Formula, Symmetry, Method, D_calc [g cm⁻³], Decomposition energy (negative if stable) [meV atom⁻¹], Cohesive energy (E_coh) [eV/atom], Electronic DOS g(EF) [per eV per atom]
BaPdPtSb2, I4/mmm, r2SCAN, 9.18, -4, 4.26, 0.37
Co3NiB2, Fmm2, r2SCAN, 8.24, 26, 5.39, 0.44